8-layer MoS2 slab with the stacking sequence AbA BcB CaC AbA BcB CaC AbA BcB, site order: bottom to top, uppercase = anion / rev-vdW-DF2 with spin-orbit coupling (remark: not checked against measurements) / E_v(Γ) vs. top-surface vacuum level: -5.617 eV / layer-resolved VBM weight (layer 1, numbered bottom to top): 0.00 % / layer-resolved VBM weight (layer 2, numbered bottom to top): 0.00 % / layer-resolved VBM weight (layer 3, numbered bottom to top): 0.00 % / layer-resolved VBM weight (layer 4, numbered bottom to top): 1 % / layer-resolved VBM weight (layer 5, numbered bottom to top): 7 %
bare Ru(0001), reaction Ru(EtCp)(dmpd) → C14H19Ru* + H* (by C-H scission; Ru(EtCp)(dmpd) = (2,4-dimethylpentadienyl)(ethylcyclopentadienyl)ruthenium) at a full inhibitor layer of acetic acid (bound by AcOH → C2H3O2* + ½ H2; 7.6 per nm²), less one molecule per cell,, 1.57 nm² cell, gas at 10 Pa / transition-state theory on rev-vdW-DF2//r²SCAN+rVV10 (remark: not checked against measurements; a product has no bond to the surface, and might desorb; assumes that the H is carried off; with estimated vibrations) / log10 of the site-normalized net reaction rate in s⁻¹ at 150 °C, with competing channels neglected: -15.8 / log10 of the site-normalized net reaction rate in s⁻¹ at 250 °C, with competing channels neglected: -13.0 / log10 of the site-normalized net reaction rate in s⁻¹ at 350 °C, with competing channels neglected: -11.0